[RPBE] nickel monoaluminide (space group Pm-3m), rearranged defect that began as C on Al's site (remark: not checked against measurements; a host atom left its site as it relaxed): E_f − E_f,min for C sites, Ni-rich limit bounded by zero native defect formation energy = 0.00 eV, E_f − E_f,min for C sites, Al-rich limit bounded by zero native defect formation energy = 1.05 eV, ΔE_f relative to the most stable C site (midpoint chemical potentials) = 0.28 eV